Simulation summary

PET-OMat-S (machine-learned potential) run on Ti4CrGe3 (I4/mcm, No. 140), (101) slab, 11.0 Å film finished: surface energy = 1.76 J/m^2
SevenNet-l3i5 (machine-learned potential) run on Fe (P6/mmm, No. 191), (11-20) slab, 5.7 Å film finished: surface energy = 2.14 J/m^2 [measured: Fe (δ, Im-3m): mean surface energy 1.91 J/m² (at melting point, in argon, zero creep)]
vdW-DF3-opt2 run on ScNi2B2C (I4/mmm), (100) surface, 5.0 Å film (remark: doubtful: it includes the strain energy of another functional's geometry) finished: surface energy = 2.64 J/m^2
vdW-DF2 run on Co3PdNi2 (P-6m2, No. 187), (11-20) slab, 5.1 Å film (remark: doubtful: it includes the strain energy of another functional's geometry) finished: surface energy = 1.45 J/m^2
HSE06 run on Hf2ZrN (Cmmm, No. 65), (100) slab, 9.6 Å film (remark: doubtful: it includes the strain energy of another functional's geometry) finished: surface energy = 1.87 J/m^2
r²SCAN run on D019 Co3Pt, (0001) slab, 4.1 Å film finished: surface energy = 2.09 J/m^2
HSE06 run on Hf3Cu (P4/mmm), (110) surface, 6.6 Å film (remark: doubtful: it includes the strain energy of another functional's geometry) finished: surface energy = 1.90 J/m^2
PBEsol run on CoAuAgSn2 (P3m1, No. 156), (11-20) slab, 4.3 Å film (remark: doubtful: the cells may differ in a second way, such as a distortion that only some of them made, so their differences needn't come from the stated change) finished: surface energy = 0.73 J/m^2
HSE06 run on K2HOCl (P21/m), (010) surface, 8.3 Å film finished: surface energy = 0.26 J/m^2
r2SCAN+D3(BJ)-ATM run on Hg2ZnTe3 (P3m1, No. 156), (11-20) slab, 9.0 Å film finished: surface energy = 0.24 J/m^2
r²SCAN run on TiVRhGa (F-43m, No. 216), (110) slab, 8.6 Å film finished: surface energy = 2.20 J/m^2
TM run on LaAlO3 (C2/c, No. 15), (001) slab, 11.3 Å film (remark: doubtful: it includes the strain energy of another functional's geometry) finished: surface energy = 0.82 J/m^2
PBEsol run on NiBiTe (P3m1, No. 156), (11-20) slab, 12.0 Å film finished: surface energy = 0.77 J/m^2
MACE-MPA-0 (machine-learned potential) run on GaAlPSb (Cm), (010) surface, 8.2 Å film finished: surface energy = 0.45 J/m^2
PBEsol run on BaAl2Te4 (P4/nbm, No. 125), (100) slab, 12.7 Å film finished: surface energy = 0.23 J/m^2
r²SCAN run on KRh2P2 (I4/mmm), (101) surface, 3.7 Å film finished: surface energy = 1.07 J/m^2
MACE-MPA-0 (machine-learned potential) run on LaRhSi (P2_13, No. 198), (001) slab, 9.5 Å film finished: surface energy = 1.18 J/m^2
PET-OMat-S (machine-learned potential) run on Ga3NAsSb (Imm2), (100) surface, 3.7 Å film finished: surface energy = 0.27 J/m^2
PBEsol run on Ti4O5 (I4/m, No. 87), (001) slab, 8.3 Å film finished: surface energy = 1.05 J/m^2
vdW-DF-cx run on La5Ag4Cu (P4/mmm, No. 123), (101) slab, 10.8 Å film (remark: doubtful: it includes the strain energy of another functional's geometry) finished: surface energy = 1.28 J/m^2
HISS run on Ta5W4Zn (P4/mmm), (101) surface, 6.3 Å film (remark: doubtful: it includes the strain energy of another functional's geometry) finished: surface energy = 3.75 J/m^2
r²SCAN run on WRh3 (P6_3/mmc, No. 194), (10-10) slab, 4.7 Å film finished: surface energy = 2.59 J/m^2
PET-OMat-S (machine-learned potential) run on IrCo4 (I4/mmm), (101) surface, 7.6 Å film finished: surface energy = 2.39 J/m^2
PBEsol run on HgZn2S2Te (Imm2, No. 44), (100) slab, 6.0 Å film finished: surface energy = 0.32 J/m^2